Simulation summary

Q: What does HSE06 give for BeZn3Se4 (P-43m)?
A: The aggregate compressional wave velocity V_P is 4.715 km s⁻¹, the polycrystalline transverse sound velocity is 2.603 km s⁻¹ and the elastic Debye temperature θ_D is 310.6 K.

Task: estimate the r²SCAN result for trigonal Ag1 Au1 Pd2 Sn4 (P3̄m1, #164).
Answer: DOS within ~0.4 eV of E_F 0.384 states/eV per atom

Task: estimate the HSEsol result for the (110) surface of tetragonal Al3 Y4 Zn1 (P4/mmm, #123) (10.0 Å film).
Answer: WF 3.45 eV

Q: What does HSE06 give for a neutral Hf-on-Rh antisite in HfRhP (P31m) (27-atom cell, from the pure elements) (remark: doubtful: it includes the strain energy of another functional's geometry)?
A: The energy of formation is 1.88 eV.

Q: What does r²SCAN give for a neutral interstitial H atom in tetragonal La4 Pt1 (I4/m, #87) (25-atom cell, from the pure elements)?
A: The energy of formation is -0.83 eV.

Q: What does PET-OMat-S+D3(BJ) (machine-learned potential) give for rhombohedral ordered In₀.₅Ga₀.₅S₀.₅Se₀.₅ (R3m, #160)?
A: The K_0 is 31 GPa.

Q: What does r²SCAN give for the (110) surface of tetragonal Co1 Fe2 Pd3 (P4/mmm, #123) (5.6 Å film)?
A: The DOS within ~0.2 eV of E_F is 0.749 states/eV per atom and the maximum spin magnetic moment on a single atom is 3.436 μ_B.

Task: estimate the HSE06+D3 result for a 2D sheet of monoclinic bismuth sulfide bromide (BiSBr) (P2₁/m, #11) (2 layers).
Answer: valence band maximum below the vacuum level 7.03 eV

Task: estimate the MS-PBEl result for the (112̄0) surface of rhombohedral Br2 Ca1 Hg1 (R3̄m, #166) (10.4 Å film).
Answer: valence band maximum below the vacuum level 4.96 eV

Task: estimate the r²SCAN result for a neutral Si self-interstitial in monoclinic ordered Ge₃.₅Si₃.₅C (Cm, #8) (32-atom cell).
Answer: max. displacement of host atoms 1.749 Å

Q: What does SCAN+rVV10 give for the (110) surface of Zr3Te (P4/mmm) (10.5 Å film) (remark: doubtful: it includes the strain energy of another functional's geometry)?
A: The E_surf is 1.51 J m⁻².

Q: What does vdW-DF3-opt1 give for an Al atom occupying a Sn lattice site (site 4 of 6) in monoclinic ordered Sn₀.₅Ge₀.₂₅Si₀.₂₅ (Pm, #6) (1 in 12)?
A: The DOS within ~0.4 eV of E_F is 0.149 states/eV per atom.